First-principles data

SnZn3Se2Te2 (Amm2) by PET-OMAD-S (machine-learned potential) (remark: without LO-TO splitting) => ω<sub>max</sub>(Γ) 220 cm^-1
ordered AgAlSTe<sub>0.5</sub>Se<sub>0.5</sub> (P1) by GGA-PBEsol => compression modulus 62 GPa